formula  system  theory  remark  +2/+1 trap level above the valence band edge of 4H-SiC [eV]
Si on C's site near the interface of nitrided SiO2 on the polar faces of 4H-SiC  3.1 Å into the 4H-SiC from interface 2, the C face, (000-1), of 4H-SiC against nitrided SiO2, at a site bonded to 4 Si  DFT (r2SCAN)  one site in one model; one charge is only metastable; not converged with the cell's size; a broken-symmetry spin state; the same calculation in HSE06 missed its lab check  -0.06